* gas-phase dissociative ionization e⁻ + Ta(tBu)Cl4 → TaCl4 + tBu⁺ + 2 e⁻: ωB97M-V//ωB97X-D3(BJ) (remark: not checked against measurements) thermodynamic threshold (T = 0 K) 8.45 eV
* rhombohedral Y2Rh3Ge (R-3m): r2SCAN + Boltzmann transport (remark: this method missed its lab check) EMFP at 295 K, ∥ a (ρλ product / phonon-limited resistivity) 5.00 nm, electron mean free path λ along c at 295 K, from the ρλ product and the phonon-limited resistivity 5.05 nm, current-weighted electron mean free path along the a axis at 295 K 5.90 nm, λ_e along c (current-weighted, T = 295 K) 5.41 nm
* clean p(2×2)-reconstructed Si0.5Ge0.5(100) surface with asymmetric dimers, Cl atom (bonded to Si of the surface) of reacted SiHCl3 (split into Cl2HSi (on Ge) and Cl (on Si)), at a coverage of 0.82/nm²: r2SCAN ΔSCF on r2SCAN+rVV10 geometries (remark: its lab check passed, but had no case like this; one random arrangement of the alloy; other products may be lower) Cl 2p3/2 BE (vs. E_vac of the adsorbate-free surface, one-point calibration to experiment) 203.92 eV
* clean (110) facet of Mo, reaction MoCl5 → MoCl5* (between the inhibitors) at a full inhibitor layer of butanethiol (bound by BuSH → C4H9S* + ½ H2; 5.9 per nm²), 1.54 nm² periodic slab model: rev-vdW-DF2//r2SCAN+rVV10 (remark: not checked against measurements; the inhibitors move aside, over an unknown barrier; the top may be a constrained point on the way into the layer) apparent barrier (transition state vs. separated reactants) 1.67 eV
* amorphous SiO2 surface with an OH density of 4.1 nm⁻², WF6 adsorbed on a full inhibitor layer of bis(dimethylamino)dimethylsilane (bound by SiMe2(NMe2)2 + H* → SiC4H12N* + C2H7N; 2.1 per nm²), 1.45 nm² periodic slab model: r2SCAN+rVV10 (remark: not checked against measurements; one patch of a glass that a learned potential made; the slab has a lower form) energy of molecular adsorption, with negative values meaning bound -0.44 eV
* bare TiN(100) versus amorphous SiO2 with 4.1 OH per nm², initial uptake of tetraisopropoxohafnium with no inhibitor, precursor gas at 10 Pa: transition-state theory on rev-vdW-DF2//r2SCAN+rVV10 (no better than guessing on published processes) (remark: this method missed its lab check on sticking probabilities; first steps on ideal surfaces, not a film's selectivity; one patch of a glass that a learned potential made; the slab has a lower form; this approach missed its lab check on selectivity; uptake on TiN(100) may be too high) log₁₀ of the uptake-rate ratio of TiN(100) to SiO2 at 150 °C 0.0, log₁₀ of the uptake-rate ratio of TiN(100) to SiO2 at 250 °C 0.0, log₁₀ of the uptake-rate ratio of TiN(100) to SiO2 at 350 °C 0.2
* In-Ga-Zn oxide (amorphous, 3:2:1 metal atomic ratio), Ga atom (bonded to 5 O at 1.85 to 2.07 Å), pristine, quenched model 2: LAK on r2SCAN geometries (remark: such values missed their lab check; a learned potential made the glass) C_Q (e²qQ/h) of ⁷¹Ga 11.3 MHz
* CoSi (P213), interstitial Si, having pushed one Co off its site: PBEsol + dilute-defect thermodynamics (remark: not checked against measurements; may not be converged with the cell's size) E_f,eff (low T, stoichiometric composition) 6.51 eV
* breaking of the Si–N linkage by the HF2⁻ ion in water for hydrogen-rich nitride or polysilazane modeled as the SiH3-NHSiH3 cluster, extra explicit waters: 3, etchant: 1 M, mechanism: associative: ωB97M-V/SMD//B3LYP-D4 (remark: this method missed its lab check) free energy of the pre-reaction complex with respect to the isolated reactants at 25 °C 26.4 kJ mol⁻¹, ΔG at 25 °C from the separated reactants to the first transition state (Si–F bond formation with hydrogen transfer) 44.7 kJ mol⁻¹, Gibbs free energy of the intermediate (adduct) relative to the separated reactants at 25 °C -10.9 kJ mol⁻¹, ΔG of the product complex vs. separated reactants (25 °C) -28.0 kJ mol⁻¹
* (100)-oriented HfF4 surface, reaction Hf* + 4 F* + NH3(g) → Hf vacancy + HfF4(NH3)(g) at a top Hf atom (originally bonded to 6 F), in-plane supercell area: 1.52 nm2: RPBE//r2SCAN+rVV10 (remark: not checked against measurements) overall reaction energy per atom removed 0.07 eV
* gas-phase dissociative ionization e⁻ + AlMe(NMe3) → AlMe⁺ + NMe3 + 2 e⁻: ωB97M-V//ωB97X-D3(BJ) (remark: not checked against measurements) thermodynamic threshold (T = 0 K) 8.26 eV
* amorphous InGaZnO4 with a low mass density of 4.75 g cm⁻³, In atom (neighbours O at 2.09, 2.11, 2.12, 2.12 and 2.24 Å; nearest metal Zn at 2.98 Å), pristine, quenched model 2: LAK ΔSCF on r2SCAN geometries (remark: not checked against measurements; a learned potential made the glass) XPS chemical shift ΔE_b of the In 3d level relative to its mean in the defect-free film 0.03 eV